Sr₂BiGaS₅ (010) (space group Pnma, no. 62)
functional: r2SCAN+rVV10
E_surf: 0.50 J/m2

KC₃ON₄H (space group C2/c, no. 15)
functional: PBE0
V/N: 12.6 Å³ per atom

RaPdSi (201) (space group P2₁3, no. 198)
functional: DFT (r2SCAN)
E_surf: 0.86 J/m2

Cu₃BS₃ (space group Pnma, no. 62)
functional: r2SCAN+rVV10
ΔE_f: -0.29 eV atom⁻¹

ZrPtGa (space group P-62m)
functional: DFT (r2SCAN)
theoretical E_gap: 0.00 eV

MgSb₆ (space group C2/m, no. 12)
functional: r2SCAN+rVV10
D_calc: 4.94 g cm⁻³
ΔE vs. competing phases: 171 meV/atom
cohesive energy (E_coh): 2.60 eV atom⁻¹

Zn₃W₃O₈ (space group P2₁3, no. 198)
functional: DFT (r2SCAN)
magnetic moment: 0.00 Bohr magnetons per atom

AlSiCN (space group Pmc2₁, no. 26)
functional: DFT (r2SCAN)
V/N: 10.4 Å³ per atom

Ru₂TiGe (space group P4/mmm, no. 123)
functional: hybrid DFT (HSE06)
ΔE_f: -0.87 eV atom⁻¹

In₂V₃Cl₈ (space group C2/m, no. 12)
functional: r2SCAN+rVV10
remark: the magnetic order is undecided
largest local moment: 2.43 μB
saturation magnetisation μ_0M_s: 0.11 T
FM stabilisation energy against the most favourable competing order: -33 meV per magnetic atom

Sc₃Hf₂B₄N₃ (space group P6₃mc, no. 186)
functional: DFT (PBEsol)
D_calc: 7.64 g cm⁻³
ΔE vs. competing phases: 41 meV/atom
total density of states (TDOS) at E_F: 0.16 per eV per atom

Nb₂Mn₂Co₄Sb₃As (space group C2, no. 5)
functional: DFT (r2SCAN)
V/N: 16.6 Å³ per atom